Simulation summary

With r2SCAN, we obtain for tetragonal Sc2MgPd4Ga in P4/mmm an enthalpy of formation of -0.85 eV atom⁻¹.
With r2SCAN, we obtain for TaNbIr2Ge2 in Pm an enthalpy of formation of -0.72 eV atom⁻¹.
Calculations on rhombohedral HfNb3(PO4)6 in R3 with r2SCAN yield an enthalpy of formation of -2.71 eV atom⁻¹.
Calculations on orthorhombic Zr2MoGe6 in C222 with r2SCAN yield an enthalpy of formation of -0.36 eV atom⁻¹.
With r2SCAN, we obtain for trigonal LiSrRhF6 in P312 an enthalpy of formation of -2.94 eV atom⁻¹.
With r2SCAN, we obtain for hexagonal RhIr2Zn3Ga3 in P-62m an enthalpy of formation of -0.36 eV atom⁻¹.
With r2SCAN, we obtain for orthorhombic BaVOF5 in Pbcm an enthalpy of formation of -3.45 eV atom⁻¹.
Calculations on triclinic RbH3P2O6 in P-1 with r2SCAN yield an enthalpy of formation of -1.80 eV atom⁻¹.